Calculated properties

We ran PBEsol on ErScC<sub>4</sub> (Pmmm) and found that its energy of formation is -0.05 eV per atom. We ran LDA on AlB<sub>5</sub>Sb<sub>6</sub> (P-6m2) (remark: doubtful: it includes the strain energy of another functional's geometry) and found that its energy of formation is 0.99 eV per atom. When SnGeSi<sub>2</sub>O<sub>8</sub> (Immm) is calculated with PBE (remark: doubtful: it includes the strain energy of another functional's geometry), the energy of formation is -1.97 eV per atom. We ran MACE-MPA-0 (machine-learned potential) on InAlHf<sub>2</sub>O<sub>6</sub> (P4/mmm) and found that its energy of formation is -2.38 eV per atom. We ran rev-vdW-DF2 on Ir<sub>3</sub>Al (Pm-3m) and found that its energy of formation is -0.29 eV per atom. We ran rev-vdW-DF2 on Bi<sub>2</sub>RuFeO<sub>6</sub> (Pmm2) (remark: doubtful) and found that its energy of formation is -1.15 eV per atom. When ordered In<sub>0.5</sub>Ga<sub>0.5</sub>Sb (P3m1) is calculated with MS2, the energy of formation is -0.08 eV per atom. We ran PBE on AgBiO<sub>2</sub> (P4mm) and found that its energy of formation is -0.55 eV per atom. We ran r2SCAN on Ba<sub>2</sub>ZrSnO<sub>6</sub> (P4/mmm) (remark: doubtful: it includes the strain energy of another functional's geometry) and found that its energy of formation is -3.07 eV per atom. When HfPtSSe<sub>3</sub> (P3m1) is calculated with r2SCAN (remark: doubtful: it includes the strain energy of another functional's geometry), the energy of formation is -1.06 eV per atom. We ran PBE on ordered Si<sub>0.25</sub>Ge<sub>0.75</sub> (P-4m2) and found that its energy of formation is 0.02 eV per atom. We ran PET-OMat-S (machine-learned potential) on MnCo2 (P-3m1) and found that its energy of formation is 0.07 eV per atom. When Hf<sub>2</sub>SnO<sub>6</sub> (P-3m1) is calculated with PBE, the energy of formation is -2.78 eV per atom. When Cd<sub>3</sub>Y<sub>2</sub>Al<sub>3</sub> (P-6m2) is calculated with PBEsol, the energy of formation is 0.06 eV per atom. We ran PET-OMAD-S (machine-learned potential) on ordered Si<sub>0.5</sub>Ge<sub>0.3</sub>Sn<sub>0.2</sub> (R3m) and found that its energy of formation is 0.10 eV per atom. Measurements on NbN (phase not stated) find a formation enthalpy of -235.1 kJ/mol, or -1.218 eV/atom (298 K). We ran PBE on δ-NbN and found that its energy of formation is -1.03 eV per atom. When ordered TiSi<sub>0.5</sub>Ge<sub>0.5</sub> (Pmmm) is calculated with r2SCAN (remark: doubtful: it includes the strain energy of another functional's geometry), the energy of formation is -0.48 eV per atom. We ran PBE on LaCo<sub>2</sub>NiIn<sub>6</sub> (Pmmn) and found that its energy of formation is -0.20 eV per atom. When ordered Zr<sub>0.5</sub>Ti<sub>0.5</sub>N (P4/mmm) is calculated with revPBE (remark: doubtful: it includes the strain energy of another functional's geometry), the energy of formation is -1.50 eV per atom. We ran PET-OMat-S+D3(BJ) (machine-learned potential) on Al<sub>4</sub>N<sub>3</sub>P (P-6m2) and found that its energy of formation is -0.13 eV per atom. We ran MACE-MPA-0 (machine-learned potential) on TiSi<sub>5</sub>C<sub>6</sub> (P3m1) and found that its energy of formation is -0.21 eV per atom. When CoAg (R-3m) is calculated with PBE, the energy of formation is 0.43 eV per atom. When Ba<sub>3</sub>In<sub>2</sub>O<sub>3</sub>S<sub>3</sub> (Imm2) is calculated with r2SCAN, the energy of formation is -1.92 eV per atom. Experimentally, Sc2O3 (Ia-3) has a formation enthalpy of -1908.7 kJ/mol (298 K). When Sc<sub>2</sub>O<sub>3</sub> (R-3) is calculated with PBEsol, the energy of formation is -3.55 eV per atom.